DFT results

crystal & case & theory & remark & result \\
\hline
hydroxylated m-ZrO$_2$($\bar{1}$11) with 4.5 bridging OH/nm² & reaction O-H* + Ru(EtCp)2 → O-Ru(EtCp)* + EtCpH (Ru(EtCp)2 = bis(ethylcyclopentadienyl)ruthenium) at a full inhibitor layer of butanethiol (bound by BuSH + OH* → C4H9S* + H2O; 3.0 per nm²), simulation cell cross-section 1.33 nm² & ωB97M-V//r2SCAN+rVV10 & not checked against measurements; other bonds change too & reaction energy before product desorption, relative to the separated reactants 0.40 eV; reaction energy between isolated reactants and isolated products 1.23 eV \\
dehydrated surface of amorphous SiO$_2$ bearing strained, exposed Si centers and 1.4 free OH groups per square nanometer & reaction Hf(NMe2)4 → HfC4H12N2* + C2H6N* + C2H6N* (Hf(NMe2)4 = tetrakis(dimethylamido)hafnium) at a full inhibitor layer of butanethiol (bound by BuSH → C4H9S* + H*; 0.7 per nm²), simulation cell cross-section 1.45 nm² & HSE06-D3(BJ)//r2SCAN+rVV10 & not checked against measurements; one patch of a glass that a learned potential made; the slab has a lower form & reaction energy before product desorption, relative to the separated reactants -1.98 eV \\
SiHF$_3$(a) → SiHF$_2$(a) + F(a) on the Ir(211) facet & - & r2SCAN+rVV10//rev-vdW-DF2 & not checked against measurements & reaction energy at infinite separation of the adsorbed species -0.23 eV \\
clean InAs(110) surface & reaction Zn (adatom) + In (top layer) → Zn (top layer) + In (adatom) (an adatom's exchange into the top layer), periodic surface cell, 1.57 nm² & rev-vdW-DF2//r2SCAN+rVV10 & not checked against measurements & reaction energy ΔE -0.35 eV \\
H-covered Si$_{0.75}$Ge$_{0.25}$(001)-2×1, coherently strained to Si (−1.0% in-plane strain) & reaction H* + H* → H2(g) (recombinative desorption) at the two atoms of one dimer (Si-H and Ge-H), periodic surface cell, 2.36 nm² & rev-vdW-DF2//r2SCAN+rVV10 & not checked against measurements; one random arrangement of the alloy; other bonds change too; the surface rearranged as it relaxed & energy of reaction to the separated products 1.46 eV; reaction energy ΔE before by-product desorption, products adsorbed 1.40 eV; energy needed to release the adsorbed product into the gas phase 0.06 eV \\
a-Si$_3$N$_4$ with an areal density of 4.3 per nm² for NH$_2$ and 4.3 per nm² for NH & reaction N-H* + Ru(EtCp)2 → N-Ru(EtCp)* + EtCpH (Ru(EtCp)2 = bis(ethylcyclopentadienyl)ruthenium) at a full inhibitor layer of trichloro(propyl)silane (bound by Si(nPr)Cl3 + H* → SiC3H7Cl2* + HCl; 2.6 per nm²), simulation cell cross-section 1.16 nm² & ωB97M-V//r2SCAN+rVV10 & not checked against measurements; its edge-sharing tetrahedra may be unusually reactive; one patch of a glass that a learned potential made; the slab has a lower form & reaction energy before product desorption, relative to the separated reactants 2.28 eV; reaction energy between isolated reactants and isolated products 2.31 eV \\
O$_3$(a) → O$_2$(a) + O(a) on the Rh(211) facet & - & r2SCAN+rVV10//rev-vdW-DF2 & not checked against measurements; the slab's lower magnetic state isn't used & reaction energy at infinite separation of the adsorbed species -2.96 eV \\
BH$_3$(a) → BH$_2$(a) + H(a) on the Ru(10$\bar{1}$5) facet & - & r2SCAN+rVV10//rev-vdW-DF2 & not checked against measurements & reaction energy at infinite separation of the adsorbed species -0.49 eV \\
pristine W(110) & reaction MoCl5 → MoCl4* + Cl* at a full inhibitor layer of dichlorodimethylsilane (bound by SiMe2Cl2 → SiC2H6* + 2 Cl*; 2.0 per nm²), less one molecule per cell,, simulation cell cross-section 1.48 nm² & optB88-vdW//r2SCAN+rVV10 & not checked against measurements; the inhibitors move aside, over an unknown barrier & reaction energy before product desorption, relative to the separated reactants -5.69 eV \\
the reaction SiHCl3* → SiCl3* + H* on Si-terminated CoSi2(111) & - & r2SCAN+rVV10//rev-vdW-DF2 & not checked against measurements & reaction energy at infinite separation of the adsorbed species -1.23 eV \\
surface reaction cyclo[CH$_2$CH$_2$CH$_2$CHCH](ads) → cyclo[CH$_2$CH$_2$CHCHCH](ads) + H(ads) on ScSi(010) with Sc/Si termination (cell with c < a < b) & - & RPBE//rev-vdW-DF2 & not checked against measurements; the program warned about an electronic state & reaction energy at infinite separation of the adsorbed species -0.18 eV \\
pristine Mo(110) & reaction MoO2Cl2 → MoO2Cl* + Cl* at a full inhibitor layer of methanesulfonic acid (bound by MeSO3H → CH3SO3* + ½ H2; 5.9 per nm²), simulation cell cross-section 1.54 nm² & optB88-vdW//r2SCAN+rVV10 & not checked against measurements; includes a rearrangement of the surface; the inhibitors move aside, over an unknown barrier & reaction energy before product desorption, relative to the separated reactants 0.11 eV \\
the reaction Ti(N(CH3)2)4* → Ti(N(CH3)2)3* + N(CH3)2* on Si-terminated C49-TiSi2(021) (axes a < c < b) & - & r2SCAN+rVV10//rev-vdW-DF2 & this method puts whole depositions too far uphill & reaction energy at infinite separation of the adsorbed species -1.23 eV \\
transformation of surface-bound Mo(NH$_2$)Br$_3$ into surface-bound Mo(HBr)(NH)Br$_2$ on the Mo/N-terminated (001) facet of β-phase Mo$_2$N & - & rev-vdW-DF2 & this method puts whole depositions too far uphill & reaction energy at infinite separation of the adsorbed species 2.35 eV \\
the reaction Ni(CO)4* → Ni(CO)3* + CO* on Si-terminated NiSi2(111) & - & optB88-vdW//rev-vdW-DF2 & this method puts whole depositions too far uphill & reaction energy at infinite separation of the adsorbed species -0.10 eV \\
cleavage of chlorine from surface-bound CH$_3$Cl, with CH$_3$ and Cl both staying adsorbed, on θ-CuAl$_2$(001) terminated by aluminum & - & optB88-vdW//rev-vdW-DF2 & not checked against measurements & reaction energy at infinite separation of the adsorbed species -2.09 eV \\
reaction Ru(chd)(CO)* → Ru(CO)* + chd* on Al-terminated RuAl(100) & chd: 1,3-cyclohexadiene & RPBE//rev-vdW-DF2 & this method puts whole depositions too far uphill & reaction energy at infinite separation of the adsorbed species 0.43 eV \\
the reaction Zr(N(CH3)2)3* → Zr(N(CH3)2)2* + N(CH3)2* on Si-terminated ZrSi2(021) (axes c < a < b) & - & r2SCAN+rVV10//rev-vdW-DF2 & this method puts whole depositions too far uphill & reaction energy at infinite separation of the adsorbed species -0.78 eV \\
clean TiN(100) surface & reaction RuCp2 → C10H9Ru* + H* (by C-H scission, with the H going to the surface's N; RuCp2 = bis(cyclopentadienyl)ruthenium) at a full inhibitor layer of 3-hexyne (bound by hexyne → C6H9* + ½ H2; 2.8 per nm²), simulation cell cross-section 1.78 nm² & optB88-vdW//r2SCAN+rVV10 & not checked against measurements; a spectator ligand has slipped on or left its metal & reaction energy before product desorption, relative to the separated reactants 2.32 eV \\
amorphous HfO2 with 6.7 OH per nm² & reaction O-H* + MoCl5 → O-MoCl4* + HCl at a full inhibitor layer of (dimethylamino)trimethylsilane (bound by SiMe3(NMe2) + H* → SiC3H9* + C2H7N; 2.5 per nm²), less one molecule per cell,, 1.19 nm² cell & HSE06-D3(BJ)//r2SCAN+rVV10 & not checked against measurements; one patch of a glass that a learned potential made & reaction energy between isolated reactants and isolated products -1.70 eV \\
the reaction SiCl2F* → SiClF* + Cl* on Si-terminated tetragonal WSi2(112) & - & r2SCAN+rVV10//rev-vdW-DF2 & not checked against measurements & reaction energy at infinite separation of the adsorbed species -0.38 eV \\
hydroxylated wurtzite ZnO(0001), OH_br density = 5.6 nm⁻² (br = bridging) & reaction O-H* + MoO2Cl2 → O-MoO2Cl* + HCl (first ligand exchange), periodic surface cell, 1.08 nm² & rev-vdW-DF2//r2SCAN+rVV10 & not checked against measurements; the polar slab has an unscreened field & energy of the separated products relative to the separated reactants -1.37 eV; overall reaction energy at the best site found, separated reactants to separated products -1.66 eV; pre-desorption reaction energy, from separated reactants to adsorbed products -1.67 eV; energy needed to release the adsorbed product into the gas phase 0.30 eV \\
reaction Al(C$_2$H$_5$)* + H* → Al* + C$_2$H$_6$* on Al/Ni-terminated NiAl(110) & - & optB88-vdW//rev-vdW-DF2 & this method puts whole depositions too far uphill & reaction energy at infinite separation of the adsorbed species 0.50 eV \\
adsorbate-free Si(001)-(2 × 1) & reaction SbH3(g) → SbH2* + H* (dissociative adsorption) at facing atoms of two dimer rows (bare Si and bare Si), slab area 2.36 nm² per cell & RPBE//r2SCAN+rVV10 & not checked against measurements; a state with two lone dangling bonds may have a lower, spin-polarized form & energy change on forming the product from the separated reactants -1.60 eV \\